When a surface Hf atom (bonded to 4 O, and to 2 Cl of the adsorbate; 0.8 Å below the adsorbate-free surface's top heavy atom) beside intact adsorbed BCl3 on clean monoclinic HfO2(001) slab (θ = 0.95 nm⁻²) is calculated with PBEsol ΔSCF on r2SCAN+rVV10 geometries (remark: its lab check passed, but had no case like this; the surface is metastable, as it has a lower form; at best metastable, as a reacted form is lower; a bond of the surface opens; less sure for a transition metal in a compound), the XPS chemical shift of Hf 4f7/2 from the substrate component is 0.31 eV.
When a Hf atom (in C12H28HfO4; bonded to 4 O, and to O of the surface) of reacted Hf(OiPr)4 (split into C9H21HfO3 (on O) and C3H7O (on Si)) on amorphous SiO2 with 4.1 Si-CH3 per nm² (coverage 0.34 per nm²) is calculated with HSE06 ΔSCF on r2SCAN+rVV10 geometries (remark: not checked against measurements; one small patch, and a learned potential made the glass; other products may be lower; less sure for a transition metal in a compound), the core-level Hf 4f7/2 binding-energy shift (relative to Hf bonded to 4 O in gaseous Hf(OiPr)4) is 0.03 eV.